DFT results

Calculations on a (100) slab of Hf2Ni2Zn3 in C2/m (12.3 Å film) with optPBE-vdW yield a work function of 4.0 eV.
With r²SCAN, we obtain for a (10-10) slab of Cl3CoK (about 12 Å thick (on the ordered crystal's own axes), with Rb for the outermost K) a magnetic moment of 0.6 μB per atom.
Calculations on Sb substituting for Te (6-fold site) in Te4O9 in R-3 (1 in 8) with r²SCAN (remark: doubtful) yield a net spin moment of the cell of 0.995 μB.
Calculations on O8Sr3Ta2 in R-3m with mBEEF yield an electron effective mass of 0.46 electron masses.
Calculations on a (010) slab of Fe2Ir in Cmcm (13.2 Å film) with PBEsol (remark: not the ground state; doubtful) yield a surface energy of 2.7 J/m².
Calculations on CrCs2I6Li in P-3m1 with HSE06+SOC yield a calculated widest gap near the Fermi level of 1.756 eV, a calculated gap between filled and empty levels of 1.756 eV, a largest spin moment on one atom of 3.258 μB and a largest orbital moment on one atom, in size of 0.067 μB.
Calculations on Hf2S6Sn in P-31m with HSE06+D3 yield a calculated band gap of 1.5 eV.
Calculations on an As dopant on a S site in EuRbS2 in R-3m (1 in 14) with rMS-RPBEl yield a density of states within about 0.4 eV of the Fermi level of 1.056 states/eV per atom, a spin polarisation near the Fermi level of 96.37 %, a net spin moment of the cell of 41 μB and a largest spin moment on one atom of 6.240 μB.
Calculations on Hg2Se3Te2Zn3 in R3m with Stillinger-Weber (force field) yield a bulk modulus of 59 GPa.
With r2SCAN+D3(BJ)-ATM, we obtain for an As dopant on a N site (next to 4 Al) in Al3Ga2N4P in I-4m2 (1 in 20) a calculated widest gap near the Fermi level of 0.265 eV and a calculated gap between filled and empty levels of 0.265 eV.
Calculations on a neutral missing Ge atom (site 1 of 9) in Ge9Si5 in Cm (42-atom cell) with r²SCAN yield a mean outward shift of the defect site's first shell of neighbours of -0.232 Å and a largest shift of a host atom of 0.278 Å.
With r2SCAN+D3(BJ)-ATM, we obtain for BaMg2P2O8 in P-3 an electron effective mass of 0.52 electron masses.